- aqueous [Ag(C2H4NO2)(OH)]⁻, linear, singlet, ligand bound by 1 amine N; ligand, in any protonation state: glycinate: B3LYP-D4/C-PCM with no outer waters silver–amine nitrogen bond length 2.142 Å, d(Ag–OH) 2.077 Å